First-principles data

crystal	theory	Hirshfeld charge of Cr in the first reactant [e]	separation between the Si and Cl atoms of the second reactant's reacting bond [Å]	Mayer bond order in reactant 2 of the Si–Cl bond involved in the reaction	Si Hirshfeld charge (reactant 2) [e]
addition channel of the gas-phase CrO2Cl2 + SiH2Cl2 reaction leading to CrO(SiH2ClO)Cl3	ωB97X-D3(BJ)	0.70	2.04	1.18	0.35